| crystal | symmetry | system | method | Tl p-orbital character of the VBM in the freestanding monolayer [%] | proportion of germanium s states at the bottom of the conduction band of a free-standing single layer [%] | relative Ge-p weight at the conduction band edge of the isolated layer [%] | proportion of sulfur s states at the bottom of the conduction band of a free-standing single layer [%] | relative S-p weight at the conduction band edge of the isolated layer [%] | proportion of thallium s states at the bottom of the conduction band of a free-standing single layer [%] |
|---|---|---|---|---|---|---|---|---|---|
| Tl₂Ge₃S₄ | P-3m1, trigonal | orbitals: Ge S Tl | r2SCAN+rVV10 | 12 | 0.00 | 25 | 17 | 2 | 0.00 |